{"formula": "O interstitial near the amorphous ZrO2/amorphous Al2O3 interface", "case": "5.1 Å into the amorphous Al2O3 from interface 2, bonded to 2 O at charge +2, bonded to 3 Al at charge -2", "xc": "TASK", "remark": "one site in one model; a metastable level in HSE06; the glass itself may hold the carrier; its depth differs with its charge; the same calculation in HSE06 missed its lab check", "transition level above valence band of amorphous ZrO2 (+2/+1) [eV]": 0.66}